Calculated properties

formula, symmetry, functional, result
O6 Pb1 Rh1 Te1, "P-31c, trigonal", hybrid DFT (HSE06), calculated least direct gap 1.34 eV
Co-Ni compound Co5Ni, "Cmmm, orthorhombic", DFT (r2SCAN), formation energy 0.01 eV per atom
Cu2 F2 O1, "Fddd, orthorhombic", r2SCAN+U, volume 14.5 Å³ per atom
Ag-Zn-Ga compound Ag12Zn2Ga5, "C2/m, monoclinic", DFT (r2SCAN), "electrons per atom (filled shells, Ag 4d) 9.8; band centre from the Fermi level (filled shells, Ag 4d) -5.23 eV; electrons per atom (filled shells, Zn 3d) 10; band centre from the Fermi level (filled shells, Zn 3d) -7.79 eV; electrons per atom (filled shells, Ga 4s) 1.4; band centre from the Fermi level (filled shells, Ga 4s) -6.30 eV"
Pd-Pt-Sn compound Pd2Pt3Sn2, "C2/m, monoclinic", DFT (r2SCAN), permittivity at 633 nm (ε1) -4.8; permittivity at 633 nm (ε2) 19
Sr-Cu-Al compound SrCu2Al, "P63/mmc, hexagonal", DFT (r2SCAN), elastic constant (C11) 148 GPa; elastic constant (C12) 47.0 GPa; elastic constant (C13) 15.8 GPa; elastic constant (C33) 96.5 GPa; elastic constant (C44) 13.6 GPa
cesium mercury rhodium chloride (CsHgRhCl6), "P312, trigonal", r2SCAN+rVV10, electron mass (in the ab plane) 7.3 m_e; electron mass (along c) 8.8 m_e
cobalt titanium telluride (Co2TiTe3), "P21/m, monoclinic", r2SCAN+rVV10, net magnetic moment 0.00 μB per atom
Ac1 Cu2 Ge1 Si1, "I4mm, tetragonal", DFT (r2SCAN), formation energy -0.53 eV per atom
potassium titanium sulfide (K3TiS3), "C2/m, monoclinic", hybrid DFT (HSE06), calculated least direct gap 1.69 eV; calculated band gap with spin-orbit coupling 1.63 eV
cuspidine-type Nd4Al2O9, -, DFT (r2SCAN), formation energy -3.57 eV per atom
holmium osmium germanide (Ho3Os4Ge13), "Pm-3n, cubic", DFT (r2SCAN), states at Fermi level with spin-orbit coupling 0.35 per eV per atom
Li3Co3(PO4)4, P1, r2SCAN+U, hole mass (at 12° from a) 6.8 m_e; hole mass (at 12° from the normal to the ac plane) 21 m_e
P2 S1 Y3, "P-3m1, trigonal", DFT (r2SCAN), absorption of a small sphere in water (400 to 700 nm) 7.5 μm²/μm³; absorption of a small sphere in water (700 to 1350 nm) 22 μm²/μm³
BiZrS2, R-3m, DFT (r2SCAN), reflectance (450 nm) 42 %; reflectance (550 nm) 33 %; reflectance (633 nm) 36 %; reflectance (650 nm) 41 %
potassium thallium uranium chloride (KTl2UCl8), "P2/m, monoclinic", r2SCAN+rVV10, mean Bader charge (K) 0.88 e; mean Bader charge (Tl) 0.75 e; mean Bader charge (U) 2.49 e; mean Bader charge (Cl) -0.61 e
dysprosium gold antimonide (Dy3Au3Sb4), "I-43d, cubic", DFT (r2SCAN), mean Bader charge (Dy) 1.71 e; mean Bader charge (Au) -1.17 e; mean Bader charge (Sb) -0.41 e
lithium niobium oxide (Li2NbO3), "C2/m, monoclinic", r2SCAN shifted to the HSE06 gap, refractive index at 589 nm (at 30° from c) 2.12; refractive index at 589 nm (at 13° from a) 2.60; refractive index at 589 nm (along b) 3.75
Ni-Pt-Al compound Ni3Pt3Al2, "Pmmm, orthorhombic", DFT (r2SCAN), "sizes of spin moments (with spin-orbit coupling, Ni) 0.55 μB; net spin moment (with spin-orbit coupling) 1.71 μB per formula unit"
Y-Ag-In compound Y6AgIn, "I4/mmm, tetragonal", DFT (r2SCAN), elastic constant (C11) 91.7 GPa; elastic constant (C12) 21.0 GPa; elastic constant (C13) 41.0 GPa; elastic constant (C33) 66.7 GPa; elastic constant (C44) 43.6 GPa; elastic constant (C66) 27.3 GPa
Zn2SnF6, P-31m, DFT (r2SCAN), mean electron effective mass 0.57 electron masses
Sc-Mg-Pt compound Sc5MgPt6, "Immm, orthorhombic", DFT (r2SCAN), width of hyperbolic range 0.00 eV; mean interband ε2 from 800 to 2500 nm 19
Ti5Sb3, P63/mcm, DFT (r2SCAN), plasma frequency 2.13 eV; rms Fermi velocity 2.16 ×10⁵ m/s; resistivity times mean free path 27.9 ×10⁻¹⁶ Ω m²; lowest plasma frequency 1.63 eV; highest plasma frequency 2.88 eV; resistivity times mean free path along best axis 17.8 ×10⁻¹⁶ Ω m²
nickel rhodium boride (NiRhB), "C2/m, monoclinic", DFT (r2SCAN), field gradient Vzz (B) -0.35 ×10²¹ V/m²; field gradient's asymmetry (B) 0.16; quadrupole coupling size (B) 0.345 MHz; highest NQR line (B) 0.173 MHz